First-principles data

- orthorhombic Cu2CdSnSeTe3 (Ama2): vdW-DF-cx (remark: doubtful: it includes the strain energy of another functional's geometry) formation energy -0.10 eV atom⁻¹
- tetragonal Sc2Ti2MoAl3 (I-4m2): r²SCAN formation energy -0.38 eV atom⁻¹
- orthorhombic Zn2GaIn (Pmma): GGA-PBEsol formation energy 0.07 eV atom⁻¹
- trigonal CaGe2S3 (P-3m1): RPA@r2SCAN formation energy -0.89 eV atom⁻¹
- hexagonal Zr6IrBiSb (P-62m): r²SCAN formation energy -0.69 eV atom⁻¹
- WSi3C4 (R3m): HSE06 (remark: doubtful: it includes the strain energy of another functional's geometry) formation energy 0.04 eV atom⁻¹
- Rh2CoAgAl4 (R-3m): rev-vdW-DF2 (remark: doubtful: it includes the strain energy of another functional's geometry) formation energy -0.63 eV atom⁻¹
- trigonal RbLiCrO4 (P31c): r²SCAN formation energy -2.12 eV atom⁻¹
- tetragonal VNb5Sn2 (P-4m2): GGA-PBEsol formation energy -0.18 eV atom⁻¹
- cubic Ba2IrPtS6 (Fm-3m): BLYP formation energy -0.82 eV atom⁻¹
- monoclinic CuAg2NbS3Te (Cm), Cm atomic arrangement with 50% mixed pairs: PET-MAD-S 1.6 (machine-learned potential) formation energy -0.56 eV atom⁻¹
- trigonal GaAl2N2As (P3m1): LDA (remark: doubtful: it includes the strain energy of another functional's geometry) formation energy -0.78 eV atom⁻¹
- monoclinic C7H4Br2O (P21/m): rVV10 formation energy -0.14 eV atom⁻¹
- Cu2TeSe6 (P-31m): r²SCAN formation energy 0.04 eV atom⁻¹
- rhombohedral Pb2MgSn2S5 (R-3m): HSE06 formation energy -0.61 eV atom⁻¹
- tetragonal silica (I41/amd), initial space group I41/amd: r²SCAN formation energy -2.99 eV atom⁻¹; vs observed: SiO2 (cristobalite): formation enthalpy = -909.5 kJ/mol (298 K, marked uncertain)
- tetragonal Hf2MnAu9 (P4/mmm): PET-OMat-S (machine-learned potential) formation energy -0.18 eV atom⁻¹
- orthorhombic Hf2Ga3 (Cmcm): r2SCAN+rVV10 formation energy -0.49 eV atom⁻¹
- SrAgAs (P-6m2): revTPSS formation energy -0.74 eV atom⁻¹
- monoclinic Sr2W3O8 (C2/m): GGA-PBEsol formation energy -2.34 eV atom⁻¹
- orthorhombic MgAs2 (Cmce): SevenNet-l3i5 (machine-learned potential) formation energy -0.29 eV atom⁻¹
- trigonal Hf4SnS3Se7 (P3m1): r2SCAN+D3(BJ) formation energy -1.41 eV atom⁻¹
- BaTi2ZrO6 (P4/mmm): r²SCAN formation energy -3.09 eV atom⁻¹
- Fe2CrCSn (P4/mmm): HSE06 (remark: doubtful) formation energy 0.16 eV atom⁻¹